Simulation summary

Task: estimate the HSE06-D3(BJ)//r2SCAN+rVV10 result for the etch step (*Si)3SiBr + Br2(g) → (*Si)2SiBr2 + *SiBr (Br2 breaking the Si-Si back bond) on Si(111), with one Br on each top Si atom (1.15 nm² cell) (remark: not checked against measurements).
Answer: adsorption energy before reaction (negative if bound) -0.25 eV

Q: What does HSE06-D3(BJ)//r2SCAN+rVV10 give for the reaction SiH3Cl(g) → SiH3* + Cl* (dissociative adsorption; the two halves go to facing atoms of two dimer rows) at whichever two nearby dimer atoms give the lowest path (bare Ge and bare Ge) on clean Ge(001)-2×1 (2.56 nm² cell) (remark: not checked against measurements)?
A: The adsorption energy before reaction (negative if bound) is -0.57 eV, the reaction energy (from the separated reactants to the product) is -1.24 eV and the reaction energy (from the separated reactants to the product, at the best site found) is -1.60 eV.

Q: What does ωB97M-V//r2SCAN+rVV10 give for the reaction O-H* + HfCp(NMe2)3 → O-Hf(NMe2)3* + CpH (first ligand exchange) on α-cristobalite SiO$_2$(101) with 4.9 single Si-OH groups per nm² (1.63 nm² cell) (remark: not checked against measurements)?
A: The adsorption energy before reaction (negative if bound) is -1.10 eV and the reaction energy (from the separated reactants to the separated products, at the best site found) is -0.99 eV.

Q: What does HSE06-D3(BJ)//r2SCAN+rVV10 give for the etch step (*Ge)(*GeH)(*Si)Si(OH) + HF(g) → (*Ge)(*Si)SiF(OH) + *GeH2 (HF breaking the Si-Ge dimer bond) on (100) surface of Si$_{0.5}$Ge$_{0.5}$ whose dimers each carry OH on silicon and H on germanium, on alternate sides of the row (at the Si that starts bonded to O at 1.66, Si at 2.36, Ge at 2.40 and Ge at 2.46 Å, whose 2.46 Å bond breaks, 1.22 nm² cell) (remark: not checked against measurements; one random arrangement of the alloy)?
A: The adsorption energy before reaction (negative if bound) is -0.60 eV and the reaction energy (from the separated reactants to the product) is -1.33 eV.

Q: What does HSE06-D3(BJ)//r2SCAN+rVV10 give for the reaction Si3H8(g) + H* → SiH3* + Si2H6(g) (exchange with a surface group; the molecule's Si atom gives one of its own H atoms to the leaving group, and takes the surface's) at a surface Si atom on H-covered Si(001)-(2×1) whose reaction site has one C atom directly underneath (2.36 nm² cell) (remark: not checked against measurements)?
A: The adsorption energy before reaction (negative if bound) is -0.65 eV, the reaction energy (from the separated reactants to the separated products) is -0.28 eV, the reaction energy (from the separated reactants to the adsorbed products, before desorption) is -0.59 eV and the desorption energy of the gaseous product is 0.31 eV.

Q: What does r2SCAN+rVV10 give for the ligand transfer F* + Hhfac → hfac* + HF, which hands hfac to a top Al atom (originally bonded to 6 F) on 6-fold site of α-AlF$_3$(01$\bar{1}$2) (1.92 nm² cell) (remark: not checked against measurements)?
A: The adsorption energy before reaction (negative if bound) is -1.89 eV, the reaction energy (from the separated reactants to the separated products) is -1.02 eV, the reaction energy (from the separated reactants to the adsorbed products, before desorption) is -2.19 eV, the desorption energy of the gaseous product is 1.17 eV and the reaction energy (from the separated reactants to the separated products, in the surface's lowest form found) is -1.24 eV.